* ordered Mg0.8Cd0.2Te (P3m1, trigonal): r2SCAN+rVV10 hole mass (in the ab plane) 0.67 m_e
* C3H3O2Br (Cmc21, orthorhombic): HSE calculated least direct gap 4.07 eV, calculated band gap with spin-orbit coupling 4.01 eV